Calculated properties

- ordered Rb0.5K2.5P (space group P3m1), +1.5% (0001) biaxial strain, out-of-plane dimension fixed: Hartree-Fock lowest optical phonon at the zone centre (negative if imaginary) 46.90 cm⁻¹
- ordered CdS0.5Se0.25Te0.25 (space group R3m), +1.5% [1-100] uniaxial strain: PET-OMAD-S (machine-learned potential) lowest optical phonon at the zone centre (negative if imaginary) 24.63 cm⁻¹
- ordered Sn0.5Ge0.5S0.25Te0.75 (space group R3m), biaxially strained by +3% in the (0001) plane: PBEsol lowest optical phonon at the zone centre (negative if imaginary) -42.65 cm⁻¹
- Hg3I3N (space group Pm): PET-OMAD-S (machine-learned potential) lowest optical phonon at the zone centre (negative if imaginary) 16.53 cm⁻¹
- Fe5Ga (space group C2/m), +1.6% [010] uniaxial strain: r2SCAN lowest optical phonon at the zone centre (negative if imaginary) 122.2 cm⁻¹
- LuNO2Ti (space group I2_12_12_1), with the lattice vectors of LaTiNO2: r²SCAN+D3(BJ) lowest optical phonon at the zone centre (negative if imaginary) -109.3 cm⁻¹, mean electronic relative permittivity 7.223, long-wavelength refractive index (mean over directions) 2.688
- ZnGa2O4 (space group Cmcm): HISS lowest optical phonon at the zone centre (negative if imaginary) -40.70 cm⁻¹
- TlInS (space group Cmcm): PBEsol lowest optical phonon at the zone centre (negative if imaginary) 30.88 cm⁻¹
- strontium dioxide (space group Cmcm), biaxially strained by -1% in the (001) plane: r²SCAN+D3(BJ) lowest optical phonon at the zone centre (negative if imaginary) 80.91 cm⁻¹, mean electronic relative permittivity 2.704, long-wavelength refractive index (mean over directions) 1.644
- Ba4HIN2 (space group R-3m), +2.25% [0001] uniaxial strain, lateral dimensions fixed: r2SCAN lowest optical phonon at the zone centre (negative if imaginary) 22.23 cm⁻¹, mean electronic relative permittivity 5.567, long-wavelength refractive index (mean over directions) 2.359
- AuPdSi2Sr (space group I-4m2): HSE06 lowest optical phonon at the zone centre (negative if imaginary) 68.32 cm⁻¹
- lithium persulfide (space group P-1): PBEsol lowest optical phonon at the zone centre (negative if imaginary) 173.0 cm⁻¹, mean lattice thermal conductivity at 300 K 5.111 W/(m K), mean lattice thermal conductivity at 300 K with a single isotope of each element 5.146 W/(m K)
- rubidium hydrogen sulfide (space group Cmcm), P = 3 GPa, initial space group Cmcm: r²SCAN+D3(BJ) lowest optical phonon at the zone centre (negative if imaginary) 52.82 cm⁻¹, mean electronic relative permittivity 3.134, long-wavelength refractive index (mean over directions) 1.770
- tin(II) selenide (space group P3m1), biaxially strained by +1.2% in the (0001) plane: LDA (remark: doubtful: it relaxed to a cell whose proportions differ from the given one's by over 8%) lowest optical phonon at the zone centre (negative if imaginary) 134.7 cm⁻¹
- ordered AlP0.8Sb0.2 (space group I-4), biaxially strained by -4.5% in the (001) plane: r2SCAN lowest optical phonon at the zone centre (negative if imaginary) 121.1 cm⁻¹, mean lattice thermal conductivity at 300 K 30.85 W/(m K), lattice thermal conductivity across the c axis at 300 K 30.64 W/(m K), lattice thermal conductivity along the c axis at 300 K 31.29 W/(m K), mean lattice thermal conductivity at 300 K with a single isotope of each element 31.18 W/(m K)
- Ge3STe2 (space group Cm): PBEsol lowest optical phonon at the zone centre (negative if imaginary) 51.32 cm⁻¹